compound; symmetry; case; functional; remark; result
ordered Sc3SiTe1.5Se0.5; C2; -; DFT (PBEsol); doubtful: it relaxed to a cell whose proportions differ from the given one's by over 8%; "electronic density of states near the Fermi level (within about 0.4 eV) 0.394 states/eV per atom; VRH shear modulus G 45.95 GPa; aggregate Young's modulus Y (VRH) 114.5 GPa; highest phonon frequency at q = 0 for the cell used in the calculation 350.2 cm^-1; energy of mixing ΔE_mix (reference states: Sc3SiSe2 and Sc3SiTe2, both in space group Immm) 11.47 meV per atom; isotropic Poisson ratio (VRH) 0.246"
ordered Zn0.25Cd0.75S; Pm-3m; -; r2SCAN meta-GGA; doubtful; electronic density of states near the Fermi level (within about 0.4 eV) 0.200 states/eV per atom
SnPd2Ag; P4/mmm; -; optB88-vdW; -; electronic density of states near the Fermi level (within about 0.4 eV) 0.432 states/eV per atom
ordered WRu3Al1.5Ga0.5; I4mm; -; DFT-LDA; -; electronic density of states near the Fermi level (within about 0.4 eV) 0.550 states/eV per atom
Al3GaLa; Fmm2; -; PBEsol+SOC; -; electronic density of states near the Fermi level (within about 0.4 eV) 0.464 states/eV per atom
NiAs-type aluminium phosphide; -; -; WC; -; electronic density of states near the Fermi level (within about 0.4 eV) 0.196 states/eV per atom
NiMo3Se8; R-3; -; PBEsol+SOC; doubtful; "electronic density of states near the Fermi level (within about 0.4 eV) 0.578 states/eV per atom; highest spin moment of any atom 1.392 μB; maximum magnitude of the site-projected orbital moment 0.062 μB"
In3Zr; Fmmm; -; rev-vdW-DF2; -; electronic density of states near the Fermi level (within about 0.4 eV) 0.402 states/eV per atom
In4AuCuSc6; I4/mmm; -; DFT-LDA; -; electronic density of states near the Fermi level (within about 0.4 eV) 0.868 states/eV per atom
BeMnGeSiAs4; I-4; -; PBEsol+SOC; -; "electronic density of states near the Fermi level (within about 0.4 eV) 0.165 states/eV per atom; highest spin moment of any atom 3.991 μB; maximum magnitude of the site-projected orbital moment 0.011 μB"
PtNiPd8; Cmmm; -; DFT (PBEsol); -; "electronic density of states near the Fermi level (within about 0.4 eV) 1.597 states/eV per atom; DOS spin polarization near EF -19.24 %; VRH shear modulus G 65.79 GPa; aggregate Young's modulus Y (VRH) 178.9 GPa; highest phonon frequency at q = 0 for the cell used in the calculation 231.2 cm^-1; highest spin moment of any atom 0.887 μB"
CaMgAgAu; Cm; -; DFT (PBEsol); -; "electronic density of states near the Fermi level (within about 0.4 eV) 0.456 states/eV per atom; highest phonon frequency at q = 0 for the cell used in the calculation 256.5 cm^-1; energy of mixing ΔE_mix (reference states: CaMgAu2 and CaMgAg2, both in space group R-3m) -12.83 meV per atom"
ZnFe3C; Pm-3m; -; TM; -; "electronic density of states near the Fermi level (within about 0.4 eV) 0.888 states/eV per atom; DOS spin polarization near EF -41.37 %; highest spin moment of any atom 1.507 μB"
Mo2WO8; P-3m1; -; rVV10; -; electronic density of states near the Fermi level (within about 0.4 eV) 0.294 states/eV per atom
ordered Hf0.5Zr0.5SnSe2Te2; C2/m; -; r2SCAN meta-GGA; -; electronic density of states near the Fermi level (within about 0.4 eV) 0.165 states/eV per atom
Ni4YGe; Cmmm; -; HSE06 hybrid DFT; -; electronic density of states near the Fermi level (within about 0.4 eV) 0.426 states/eV per atom
BiZrMg; P4/nmm; -; optB86b-vdW; -; electronic density of states near the Fermi level (within about 0.4 eV) 0.439 states/eV per atom
AgNiIr10; I4/mmm; -; r²SCAN+rVV10; -; electronic density of states near the Fermi level (within about 0.4 eV) 0.954 states/eV per atom
Ni3CoSi8; Pm-3m; -2.25% uniaxial strain along [110], other dimensions held; DFT (PBEsol); -; "electronic density of states near the Fermi level (within about 0.4 eV) 0.164 states/eV per atom; strain-induced change in total energy 6.144 meV per atom; uniaxial tensile stress (negative in compression) -7.030 GPa"
melonite (nickel ditelluride); -; -; rMS-RPBEl; -; electronic density of states near the Fermi level (within about 0.4 eV) 0.515 states/eV per atom
AgZn2Lu3Li3; P-62m; -; r2SCAN meta-GGA; -; "electronic density of states near the Fermi level (within about 0.4 eV) 0.743 states/eV per atom; highest phonon frequency at q = 0 for the cell used in the calculation 409.7 cm^-1; energy of mixing ΔE_mix (reference states: LiLuZn and LiLuAg, both in space group P-62m) -2.106 meV per atom"
Ir9FeCr2; P-3m1; -; r2SCAN meta-GGA; doubtful: two programs disagree under PBEsol; electronic density of states near the Fermi level (within about 0.4 eV) 0.770 states/eV per atom
InPt2F8; C2/m; +3% biaxial strain in the (010) plane; DFT-LDA; -; electronic density of states near the Fermi level (within about 0.4 eV) 0.241 states/eV per atom
Cu3Ti; Pm-3m; -; HSE06 hybrid DFT; -; "electronic density of states near the Fermi level (within about 0.4 eV) 0.686 states/eV per atom; DOS spin polarization near EF 38.91 %; highest spin moment of any atom 1.382 μB"
SnMo3S7Te; P3m1; +0.5% uniaxial strain along [1-100]; HISS+SOC; -; electronic density of states near the Fermi level (within about 0.4 eV) 0.055 states/eV per atom
Zr2HfCa3Sb6; Cm; -; r2SCAN meta-GGA; -; "electronic density of states near the Fermi level (within about 0.4 eV) 0.276 states/eV per atom; highest phonon frequency at q = 0 for the cell used in the calculation 197.6 cm^-1; energy of mixing ΔE_mix (reference states: CaZrSb2 and CaHfSb2, both in space group R3m) 0.119 meV per atom"
Zr8RhNi3; P422; -; DFT (PBEsol); -; "electronic density of states near the Fermi level (within about 0.4 eV) 1.125 states/eV per atom; VRH shear modulus G 24.94 GPa; aggregate Young's modulus Y (VRH) 70.43 GPa; highest phonon frequency at q = 0 for the cell used in the calculation 233.2 cm^-1; energy of mixing ΔE_mix (reference states: RhZr2 and NiZr2, both in space group I4/mcm) -4.519 meV per atom; isotropic Poisson ratio (VRH) 0.412"
AuRuMo; Fmm2; -; DFT (PBEsol); -; "electronic density of states near the Fermi level (within about 0.4 eV) 0.783 states/eV per atom; highest phonon frequency at q = 0 for the cell used in the calculation 239.3 cm^-1"
Nb2Rh2BiSb; P-4m2; -; r²SCAN-L; -; "electronic density of states near the Fermi level (within about 0.4 eV) 1.176 states/eV per atom; highest spin moment of any atom 0.001 μB"
CrNiCuS4; I222; -; r²SCAN+rVV10; -; "electronic density of states near the Fermi level (within about 0.4 eV) 0.552 states/eV per atom; highest phonon frequency at q = 0 for the cell used in the calculation 490.6 cm^-1; energy of mixing ΔE_mix (reference states: Cu2CrS4 and Ni2CrS4, both in space group I-42m) 7.029 meV per atom"
Y6Ge3Se2S; C2/m; -; r²SCAN+D3(BJ)-ATM; -; electronic density of states near the Fermi level (within about 0.4 eV) 0.218 states/eV per atom
SbN2SeS; C2/m; -; HSE06+D3(BJ); -; "electronic density of states near the Fermi level (within about 0.4 eV) 0.271 states/eV per atom; energy of mixing ΔE_mix (reference states: SbN2Se2 and SbN2S2, both in space group C2/m) 0.257 meV per atom"